{"compound": "KNaB₂S₄", "space_group": "C2, #5", "method": "a learned potential", "ΔE from this crystal to the lowest-energy alternative found by structure search (both optimized with a machine-learned interatomic potential) [meV per atom]": -12}
{"compound": "Na₃Fe₄O₈", "space_group": "P4̄, #81", "method": "a learned potential", "ΔE from this crystal to the lowest-energy alternative found by structure search (both optimized with a machine-learned interatomic potential) [meV per atom]": -73}
{"compound": "Cs₂CuSb", "space_group": "Cmcm, #63", "method": "a learned potential", "ΔE from this crystal to the lowest-energy alternative found by structure search (both optimized with a machine-learned interatomic potential) [meV per atom]": 14}